compound; space group; experimental value; theory; result
Li2GeIrO6; Pnn2, orthorhombic; -; DFT-r2SCAN; "volumetric mass density 6.34 g cm⁻³; atomization energy per atom 4.64 eV/atom"
KFeO2; I-42d; -; r²SCAN+U; volumetric mass density 3.35 g cm⁻³
RuAu2O5; C2/m, monoclinic; -; DFT-r2SCAN; "volumetric mass density 8.24 g cm⁻³; ΔE vs. competing phases 199 meV atom⁻¹; atomization energy per atom 3.76 eV/atom"
RuTi2Si; Cm, monoclinic; -; DFT-r2SCAN; "volumetric mass density 6.36 g cm⁻³; ΔE vs. competing phases 57 meV atom⁻¹; atomization energy per atom 5.88 eV/atom; electronic density of states at the Fermi level N(E_F) 0.38 per eV per atom"
Pt3NiCo4; I4/mmm, tetragonal; -; DFT-r2SCAN; "volumetric mass density 14.29 g cm⁻³; ΔE vs. competing phases 33 meV atom⁻¹; atomization energy per atom 5.17 eV/atom; electronic density of states at the Fermi level N(E_F) 0.71 per eV per atom"
HfY6SrN8; Fm-3m, cubic; -; DFT-r2SCAN; "volumetric mass density 6.49 g cm⁻³; atomization energy per atom 6.31 eV/atom"
SnMgSe; Imm2, orthorhombic; -; r²SCAN+rVV10; "volumetric mass density 4.25 g cm⁻³; ΔE vs. competing phases 67 meV atom⁻¹; atomization energy per atom 3.58 eV/atom; electronic density of states at the Fermi level N(E_F) 0.05 per eV per atom"
Mg2Ti2Se5; P1; -; r²SCAN+rVV10; "volumetric mass density 4.84 g cm⁻³; ΔE vs. competing phases 42 meV atom⁻¹; atomization energy per atom 4.37 eV/atom; electronic density of states at the Fermi level N(E_F) 0.12 per eV per atom"
MoCrFeO6; P21/c, monoclinic; -; r²SCAN+U; "volumetric mass density 5.24 g cm⁻³; ΔE vs. competing phases 38 meV atom⁻¹"
MgAl2TiO6; P21; -; DFT-r2SCAN; "volumetric mass density 3.73 g cm⁻³; ΔE vs. competing phases 24 meV atom⁻¹; atomization energy per atom 6.31 eV/atom"
HoFeC; P42/mmc; -; DFT-r2SCAN; "volumetric mass density 8.27 g cm⁻³; ΔE vs. competing phases 23 meV atom⁻¹; electronic density of states at the Fermi level N(E_F) 0.45 per eV per atom"
rutile-type VF2; -; density = 3960 kg/m³ (tetragonal); r²SCAN+U; volumetric mass density 3.94 g cm⁻³
Au4Se6S2O6; P-1, triclinic; -; r²SCAN+rVV10; "volumetric mass density 6.31 g cm⁻³; ΔE vs. competing phases 28 meV atom⁻¹; atomization energy per atom 3.57 eV/atom"
HfScC2N5; Cmcm, orthorhombic; -; r²SCAN+rVV10; "volumetric mass density 5.52 g cm⁻³; ΔE vs. competing phases 114 meV atom⁻¹; atomization energy per atom 6.54 eV/atom"
MoNbAlO7; P-3m1, trigonal; -; r²SCAN+rVV10; "volumetric mass density 4.03 g cm⁻³; ΔE vs. competing phases 196 meV atom⁻¹; atomization energy per atom 6.17 eV/atom"
VScO3; P63mc, hexagonal; -; r²SCAN+U; "volumetric mass density 4.22 g cm⁻³; ΔE vs. competing phases 108 meV atom⁻¹"
K5Ti3F14; P4/mnc; -; r²SCAN+U; "volumetric mass density 2.89 g cm⁻³; ΔE vs. competing phases 0 meV atom⁻¹"
Nb4O5; P42/nmc; -; DFT-r2SCAN; "volumetric mass density 7.02 g cm⁻³; ΔE vs. competing phases 14 meV atom⁻¹; atomization energy per atom 6.85 eV/atom"
WMo2N; C2/m; -; DFT-r2SCAN; "volumetric mass density 12.53 g cm⁻³; ΔE vs. competing phases 98 meV atom⁻¹; atomization energy per atom 6.18 eV/atom; electronic density of states at the Fermi level N(E_F) 0.50 per eV per atom"
V4SiAs4; Pmmn, orthorhombic; -; r²SCAN+rVV10; "volumetric mass density 6.71 g cm⁻³; ΔE vs. competing phases 85 meV atom⁻¹; atomization energy per atom 4.61 eV/atom; electronic density of states at the Fermi level N(E_F) 0.32 per eV per atom"
InZr2B2; P-6m2, hexagonal; -; DFT-r2SCAN; "volumetric mass density 6.91 g cm⁻³; ΔE vs. competing phases 1 meV atom⁻¹; atomization energy per atom 6.04 eV/atom; electronic density of states at the Fermi level N(E_F) 0.25 per eV per atom"
VNbSrNaO6; Fdd2, orthorhombic; -; DFT-r2SCAN; "volumetric mass density 4.90 g cm⁻³; ΔE vs. competing phases 33 meV atom⁻¹; atomization energy per atom 5.97 eV/atom"
RhLa4H8; Pm-3m, cubic; -; DFT-r2SCAN; "volumetric mass density 5.65 g cm⁻³; ΔE vs. competing phases 144 meV atom⁻¹; atomization energy per atom 3.65 eV/atom; electronic density of states at the Fermi level N(E_F) 0.27 per eV per atom"
RuCu2O4; P2/m, monoclinic; -; DFT-r2SCAN; "volumetric mass density 6.36 g cm⁻³; ΔE vs. competing phases 92 meV atom⁻¹; atomization energy per atom 4.50 eV/atom"
VH2; I4/mmm; VH2 (Fm-3m): density = 4.51 g/cm³, cohesive energy = 3.42 eV per atom; DFT-r2SCAN; "volumetric mass density 4.44 g cm⁻³; ΔE vs. competing phases -96 meV atom⁻¹; atomization energy per atom 3.40 eV/atom; electronic density of states at the Fermi level N(E_F) 0.41 per eV per atom"
Co2Nb2BaAs4; Pmna, orthorhombic; -; r²SCAN+rVV10; "volumetric mass density 6.20 g cm⁻³; ΔE vs. competing phases 94 meV atom⁻¹; atomization energy per atom 4.85 eV/atom; electronic density of states at the Fermi level N(E_F) 0.31 per eV per atom"
NbMnP; Pnma; -; DFT-PBEsol; "volumetric mass density 7.76 g cm⁻³; ΔE vs. competing phases -49 meV atom⁻¹; electronic density of states at the Fermi level N(E_F) 0.72 per eV per atom"
Ga2Os2Th2La; Immm, orthorhombic; -; DFT-r2SCAN; "volumetric mass density 11.44 g cm⁻³; atomization energy per atom 5.88 eV/atom; electronic density of states at the Fermi level N(E_F) 0.84 per eV per atom"
ZrInN; P3m1, trigonal; -; DFT-r2SCAN; "volumetric mass density 7.13 g cm⁻³; ΔE vs. competing phases 130 meV atom⁻¹; atomization energy per atom 5.46 eV/atom; electronic density of states at the Fermi level N(E_F) 0.27 per eV per atom"
SnZrMgO4; C2/m, monoclinic; -; r²SCAN+rVV10; "volumetric mass density 4.98 g cm⁻³; ΔE vs. competing phases 125 meV atom⁻¹; atomization energy per atom 6.02 eV/atom"
K2FrAs; Fm-3m, cubic; -; DFT-PBEsol; "volumetric mass density 4.37 g cm⁻³; ΔE vs. competing phases 38 meV atom⁻¹"
In2Ge3N4; C2/m; -; DFT-r2SCAN; "volumetric mass density 5.96 g cm⁻³; ΔE vs. competing phases 87 meV atom⁻¹; atomization energy per atom 3.99 eV/atom; electronic density of states at the Fermi level N(E_F) 0.12 per eV per atom"